Compound, Symmetry, Functional, Result
Ho2RhGe2, C2/m, r²SCAN, shortest Rh–Ge distance 2.48 Å; shortest Ho–Ge distance 2.97 Å
CrTiVO6, P4_2nm, r2SCAN+U, shortest V–O distance 1.82 Å; shortest Ti–O distance 1.89 Å; shortest Cr–O distance 1.95 Å
La12YAl3, P4/mmm, r²SCAN, smallest lanthanum–lanthanum separation d_min 3.52 Å; shortest La–Al distance 3.53 Å; shortest La–Y distance 3.55 Å
Tl2Fe(CO3)2, C2/m, r2SCAN+U+rVV10, shortest C–O distance 1.28 Å; shortest Fe–O distance 2.08 Å; shortest Tl–O distance 2.82 Å
La2Pd4GeP3, P4mm, r²SCAN, smallest phosphorus–phosphorus separation d_min 2.27 Å; shortest Ge–P distance 2.38 Å; shortest Pd–P distance 2.48 Å; shortest La–P distance 3.19 Å
Ca3HfZr2N6, C2/m, r²SCAN, shortest Hf–N distance 2.24 Å; shortest Zr–N distance 2.25 Å; shortest Ca–N distance 2.48 Å
C20H10F4I2N4, P-1, r2SCAN+rVV10, shortest C–H distance 1.08 Å; shortest C–F distance 1.33 Å; shortest C–N distance 1.33 Å; smallest carbon–carbon separation d_min 1.39 Å; shortest C–I distance 2.07 Å
SrAgAs, P6_3/mmc, r²SCAN, shortest Ag–As distance 2.62 Å; shortest Sr–Ag distance 3.35 Å
La4CoAg2, C2/m, r²SCAN, shortest La–Co distance 2.52 Å; shortest La–Ag distance 3.16 Å
Cs2MnTiSe4, Fddd, r2SCAN+rVV10, shortest Ti–Se distance 2.40 Å; shortest Mn–Se distance 2.50 Å; shortest Cs–Se distance 3.70 Å
RbNaMgCl4, P2_1/m, r2SCAN+rVV10, shortest Mg–Cl distance 2.30 Å; shortest Na–Cl distance 2.77 Å; shortest Rb–Cl distance 3.14 Å
CdMnCrS4, Imma, r²SCAN, shortest Cr–S distance 2.42 Å; shortest Mn–S distance 2.44 Å; shortest Cd–S distance 2.50 Å
Ca2La, Cm, r²SCAN, smallest lanthanum–lanthanum separation d_min 3.70 Å; shortest Ca–La distance 3.83 Å; smallest calcium–calcium separation d_min 3.85 Å
V2Cr3Si3, Ibam, r²SCAN, smallest chromium–chromium separation d_min 2.34 Å; smallest silicon–silicon separation d_min 2.34 Å; shortest V–Si distance 2.46 Å; shortest Cr–Si distance 2.47 Å
Cs4P2Se6·4H2O, Pnnm, r²SCAN, shortest H–O distance 0.97 Å; shortest P–Se distance 2.18 Å; shortest Cs–O distance 3.10 Å
In12GeBi3, P4/mmm, r²SCAN, shortest In–Ge distance 3.17 Å; smallest indium–indium separation d_min 3.17 Å; shortest In–Bi distance 3.34 Å
Ba2SrUO6, R-3, r²SCAN, shortest U–O distance 2.09 Å; shortest Sr–O distance 2.47 Å; shortest Ba–O distance 2.66 Å
Li2ThSnCl8, P-1, r2SCAN+rVV10, shortest Li–Cl distance 2.32 Å; shortest Th–Cl distance 2.66 Å; shortest Sn–Cl distance 2.76 Å
LaNi2P4, I4/mmm, r²SCAN, shortest Ni–P distance 2.19 Å; shortest La–P distance 3.13 Å
RuPdPt4, P4/mmm, r²SCAN, shortest Ru–Pt distance 2.70 Å; smallest palladium–palladium separation d_min 2.75 Å; smallest platinum–platinum separation d_min 2.75 Å
Fe5Ge, Cmmm, r²SCAN, smallest iron–iron separation d_min 2.48 Å; shortest Fe–Ge distance 2.52 Å
EuCuScS3, Cmcm, r²SCAN, shortest Cu–S distance 2.29 Å; shortest Sc–S distance 2.61 Å; shortest Eu–S distance 2.91 Å
C8H14CaN4O8S2, P-1, r2SCAN+rVV10, shortest O–H distance 0.97 Å; shortest N–H distance 1.02 Å; shortest C–H distance 1.08 Å; shortest C–O distance 1.25 Å; shortest C–N distance 1.34 Å; shortest C–S distance 1.69 Å
BaAg3Ge, I4mm, r²SCAN, shortest Ag–Ge distance 2.61 Å; shortest Ba–Ag distance 3.45 Å
LaIrIn4, Cmcm, r²SCAN, shortest Ir–In distance 2.66 Å; smallest indium–indium separation d_min 2.96 Å; shortest La–In distance 3.32 Å
C24H30Dy2O18P6, P-1, r2SCAN+rVV10, shortest H–O distance 0.99 Å; shortest H–C distance 1.08 Å; smallest carbon–carbon separation d_min 1.39 Å; shortest P–O distance 1.51 Å; shortest Dy–O distance 2.19 Å
C36 HfFe2, -, r²SCAN, smallest iron–iron separation d_min 2.48 Å; shortest Hf–Fe distance 2.91 Å
Tb8CrTe13Cl, Cmc21, r2SCAN+rVV10, shortest Cr–Te distance 2.69 Å; shortest Tb–Cl distance 2.79 Å; shortest Tb–Te distance 3.06 Å
ScCoRhSn, F-43m, r²SCAN, shortest Co–Sn distance 2.74 Å; shortest Sc–Co distance 2.74 Å; shortest Sc–Rh distance 2.74 Å
CaP, P-6m2, r²SCAN, smallest phosphorus–phosphorus separation d_min 2.35 Å; shortest Ca–P distance 2.83 Å
C10H15Cl2N3Zn, P-1, r2SCAN+rVV10, shortest H–C distance 1.08 Å; shortest N–C distance 1.27 Å; shortest N–Zn distance 2.10 Å; shortest Zn–Cl distance 2.27 Å
Zr3Ru2Cu, P4/mmm, r²SCAN, shortest Zr–Ru distance 2.81 Å; shortest Zr–Cu distance 2.83 Å